Computed values

Calculations on MgCu2O3 (Imm2) with PBE yield a formation energy of -1.13 eV per atom.